First-principles data

With ωB97M-V/SMD//B3LYP-D4, we obtain for the aqueous reaction H3PO4 + Al(OH)2(OAlF(OH)(H2O))(H2O) → P(O)(OH)2(OAlF(OH)(H2O)) + Al(OH)3(H2O) (undissociated molecules at 1 mol/L in pure water, no explicit solvent) (remark: checked against only a few measurements) a Gibbs energy of reaction at 25 °C of 0.1 kJ/mol and an electronic energy of reaction of 3.6 kJ/mol.